Simulation summary

- Bi1 O6 Sb1 Sn1 (space group P-31c, #163), calculated at 600 K: DFT-r2SCAN κ$_{lat}$ (a axis) 3.3 W m⁻¹ K⁻¹, phonon thermal conductivity along b 3.3 W m⁻¹ K⁻¹, LTC along the c-axis 2.7 W m⁻¹ K⁻¹
- AlTe (space group P63/mmc), electrons: HSE06+SOC thermoelectric power at 900 K and a carrier density of 1e+18 cm⁻³ -686 uV/K, thermoelectric power at 900 K and a carrier density of 1e+19 cm⁻³ -488 uV/K, thermoelectric power at 900 K and a carrier density of 1e+20 cm⁻³ -292 uV/K, thermoelectric power at 900 K and a carrier density of 1e+21 cm⁻³ -115 uV/K
- AgCrF6 (space group P-1): r²SCAN+U calculated smallest valence-to-conduction band separation at the same k-point 0.73 eV
- Br1 Mn1 Sb1 Se2 (space group Pnma, #62): r²SCAN+rVV10 per cent change in a-axis length for a unit-cell volume change of 1 per cent 0.37, Δb/b (%) per 1% ΔV/V 0.16, percent change in lattice parameter c per 1% change in volume 0.47